According to r2SCAN, Ga9Ir2Mg3 (Immm) has a permittivity at 633 nm (ε1) of 0.42 and a permittivity at 633 nm (ε2) of 28.
According to r2SCAN, CuIrCa3 (Pmmn) has a permittivity at 633 nm (ε1) of -1.1 and a permittivity at 633 nm (ε2) of 12.